Simulation summary

DD-PBE0 on r²SCAN geometries gives rhodium interstitial in hydrogenated SiCN glass, 21 at.% hydrogen (in charge state +2, E_F = (E_VBM + E_CBM)/2, averaged over the most favourable site per cell) (remark: not checked against measurements; the glass is a bond-switching model; the guest binds to a flaw of the glass in some cells; the glass settled further in some cells; charge or spin leaves the guest in some cells; an electronic state is unsure) a solution energy (atomic Rh reference) of -2.34 eV. r²SCAN predicts that the O atom (of those within 4 Å) whose 1s level changes most at interstitial H (charge -1) in amorphous mixed oxide of indium, gallium and zinc in the atomic proportions 1:3:6 (remark: such values missed their lab check; a learned potential made the glass; some sites include a lasting rearrangement of the glass; most sites probably have a lower form) has an average absolute ¹⁷O quadrupole coupling constant C_Q for the 7 sites where O is bonded to 1 Ga and 3 Zn of 2.85 MHz, a magnitude of the ¹⁷O quadrupole coupling constant C_Q (e²qQ/h), mean of 3 sites bonded to 1 In, 1 Ga and 1 Zn of 4.57 MHz and a ⟨abs(C_Q)⟩ of ¹⁷O over 3 sites bonded to 4 Zn of 1.88 MHz. GGA-PBEsol gives polar orthorhombic (Pca21) Hf0.5Zr0.5O2 with Y on 6.25% of the cation sites and Ta on 6.25% of the cation sites (film orientation (001), -2% biaxial strain, single quasi-random Hf14Zr14Y2Ta2O64 supercell, lowest unconstrained path located for switching 32 formula units) (remark: not checked against measurements; the path passes a structure below both polar states) a transition-state energy for polarization switching, relative to the initial polar state of 30.8 meV per formula unit. RPBE on r²SCAN geometries predicts that vacancy-assisted yttrium migration in copper dialuminide (CuAl2) in I4/mcm, no. 140 (substituting for Al, as a complex with a vacant Al site) (remark: not checked against measurements) has an E_b(solute–vacancy), with E_b > 0 for attraction of 1.40 eV. G0W0@ωB97X-D3(BJ)//ωB97X-D3(BJ) predicts that gaseous HfF3 (name: hafnium trifluoride) (remark: not checked against measurements) has a vertical ionization energy from occupied level 1 (counted from the HOMO, degenerate levels as one) of 8.2 eV, a vertical ionization energy from occupied level 2 (counted from the HOMO, degenerate levels as one) of 15.1 eV, a vertical ionization energy from occupied level 3 (counted from the HOMO, degenerate levels as one) of 15.5 eV, a vertical ionization energy from occupied level 4 (counted from the HOMO, degenerate levels as one) of 16.3 eV, a vertical ionization energy from occupied level 5 (counted from the HOMO, degenerate levels as one) of 35.5 eV and a vertical ionization energy from occupied level 6 (counted from the HOMO, degenerate levels as one) of 36.3 eV. GGA-PBEsol predicts that the band of the bend of OH bonded to two Al and Ru (mixed with the bend of OH bonded to two Al; the highest in wavenumber of 3 such; one mode per cell) at the reacting site after the step O-H* + RuCp2 → O-Ru(C5H5)* + CpH on surface-hydroxylated α-Al2O3(0001) with bridge-bonded OH at an areal density of 15.3 nm⁻² (1.4 nm² per periodic cell) (remark: not checked against measurements; the product may have lower forms; rough, from few k-points) has an in-plane infrared intensity I_x + I_y per cell of 510 km/mol. r²SCAN ΔSCF on r²SCAN+rVV10 geometries predicts that a surface Ti atom (bonded to 5 N, and to O of the adsorbate; 0.2 Å above the adsorbate-free surface's top heavy atom) beside the adsorbed product of the step MeOH → OMe* + H* (MeOH dissociates at a bond to H) on bare TiN(100) (coverage 0.86 per nm²) (remark: its lab check passed, but had no case like this; the program warned about the relaxation's electronic state; its calibration, in a metal, may not carry over; the product may have lower forms) has a Ti 2p3/2 core-level binding energy (CLBE, Fermi-level reference, aligned to one measured peak) of 455.60 eV. r²SCAN predicts that interstitial H at the P core of the 30° Shockley partial in gallium phosphide (GaP) in F-43m, no. 216 (Burgers vector 1/6⟨112⟩, line along ⟨110⟩, glide plane (111), core structure: glide set, with its core atoms paired along the line, one defect per 15.4 Å of line) (remark: not checked against measurements) has a charge transition level ε(+1/-1) in the bulk, relative to the VBM of 1.03 eV. r²SCAN+rVV10 gives a gain peak (mostly the antisymmetric C-H stretch of CH3 bonded to Hf) in the infrared difference spectrum (after less before, reacting groups only, field normal to the surface, 20 cm-1 line width) of the step O-H* + HfCp2Me2 → O-Hf(C5H5)2Me* + CH4 on (101)-oriented alpha-cristobalite SiO2 with 4.9 Q3 Si-OH surface sites per nm² (1.6 nm² per periodic cell) (remark: not checked against measurements; the product may have lower forms) an IR intensity gain per cell, expressed as a single line of equal peak height of 11 km/mol. DD-PBE0 on HSE06 geometries predicts that the N_O defect in zircon-type ZrSiO4 (charge +2, spin 1/2, about C1 symmetry, nucleus: Si with 3 O at 1.59 to 1.60 Å and 1 N at 1.83 Å, 1.83 Å from the atom with the most spin) (remark: a lower, rearranged state exists; the isotropic part lacks core polarization) has an isotropic part of the ²⁹Si hyperfine tensor of 22.4 MHz and an anisotropic ²⁹Si hyperfine constant b (A∥ = a + 2b) of 0.12 MHz. r²SCAN on HSE06 geometries predicts that the Li_Ga-Li_i complex in monoclinic gallium oxide (charge 0, spin 1/2, on the Ga site with 4 O at a mean 1.84 Å, about C1 symmetry, nucleus: Ga with 6 O at 1.93 to 2.06 Å, 2.0 Å from the atom with the most spin) (remark: a lower, rearranged state exists; the isotropic part lacks core polarization; in a test radical the isotropic part was over 25% off the all-electron value) has a Fermi contact term for ⁶⁹Ga of -63.6 MHz and a dipolar hyperfine coupling T(⁶⁹Ga) (A∥ = A_iso + 2T) of 0.32 MHz. HSE06-D3(BJ)//r²SCAN+rVV10 gives a neutral Sn atom on Si's site in Si(001)-(2×1)-Br surface (in-plane supercell area 2.36 nm²) (remark: r2SCAN+rVV10 missed its lab check) a segregation energy from the ninth to the top atomic layer, negative if favourable of -0.21 eV, a segregation energy from the ninth to the second atomic layer, negative if favourable of -0.08 eV, a layer-9-to-layer-3 segregation energy, inter-row position, negative values favour segregation of -0.22 eV, a third-layer segregation energy under a dimer row, referenced to the ninth layer, negative if favourable of 0.09 eV, an energy change on moving the atom from the ninth to the fourth layer, between dimer rows of -0.19 eV and an E_seg, 9th → 4th layer, under a dimer row (negative if favorable) of 0.14 eV.